Calculated properties

| compound | space group | case | method | E (small strain) [GPa] |
|---|---|---|---|---|
| ZnS | F4̄3m | under [111] uniaxial tensile stress | r2SCAN meta-GGA | 126 |
| HfC | Fm-3m | in tension along [100], other stresses relaxed | r2SCAN meta-GGA | 496 |
| CeO₂ | Fm3̄m | CaF2-type, under uniaxial tensile stress along [100] | r2SCAN meta-GGA | 314 |
| PtAl2 | Fm-3m | fluorite-type structure, in tension along [211], other stresses relaxed | r2SCAN meta-GGA | 124 |
| AlP | F4̄3m | under [110] uniaxial tensile stress | r2SCAN meta-GGA | 137 |